Calculated properties

With binary-encounter-Bethe (BEB) theory on G0W0 levels//ωB97X-D3(BJ), we obtain for gaseous Ru(C2H4)(CO)4 (name: tetracarbonyl(ethylene)ruthenium) (remark: not checked against measurements) a total electron-impact ionization cross section at 10 eV of 0.492 Å², a total electron-impact ionization cross section at 12 eV of 1.57 Å², a total electron-impact ionization cross section at 15 eV of 3.34 Å², a total electron-impact ionization cross section at 20 eV of 7.72 Å², a total electron-impact ionization cross section at 30 eV of 15.1 Å² and a total electron-impact ionization cross section at 50 eV of 21.5 Å². With binary-encounter-Bethe (BEB) theory on G0W0 levels//ωB97X-D3(BJ), we obtain for gaseous Rh(NH2)(OAc)2 (name: bis(acetato)(amido)rhodium) (remark: not checked against measurements) a total electron-impact ionization cross section at 10 eV of 0.226 Å², a total electron-impact ionization cross section at 12 eV of 1.14 Å², a total electron-impact ionization cross section at 15 eV of 3.40 Å², a total electron-impact ionization cross section at 20 eV of 8.44 Å², a total electron-impact ionization cross section at 30 eV of 16.1 Å² and a total electron-impact ionization cross section at 50 eV of 23.0 Å². With binary-encounter-Bethe (BEB) theory on G0W0 levels//ωB97X-D3(BJ), we obtain for gaseous Bi(SiH3)2 (name: bis(silyl)bismuth) (remark: not checked against measurements) a total electron-impact ionization cross section at 10 eV of 0.631 Å², a total electron-impact ionization cross section at 12 eV of 1.97 Å², a total electron-impact ionization cross section at 15 eV of 4.67 Å², a total electron-impact ionization cross section at 20 eV of 8.61 Å², a total electron-impact ionization cross section at 30 eV of 13.2 Å² and a total electron-impact ionization cross section at 50 eV of 15.3 Å². With binary-encounter-Bethe (BEB) theory on G0W0 levels//ωB97X-D3(BJ), we obtain for gaseous Mg(SH)2 (name: bis(sulfanyl)magnesium) (remark: not checked against measurements) a total electron-impact ionization cross section at 10 eV of 0.0887 Å², a total electron-impact ionization cross section at 12 eV of 1.24 Å², a total electron-impact ionization cross section at 15 eV of 3.36 Å², a total electron-impact ionization cross section at 20 eV of 6.40 Å², a total electron-impact ionization cross section at 30 eV of 9.88 Å² and a total electron-impact ionization cross section at 50 eV of 11.8 Å².